{"compound": "niobium vanadium oxide NbVO4", "space_group": "C2/m", "method": "r2SCAN+U", "mean electron effective mass [m_e]": 6.80}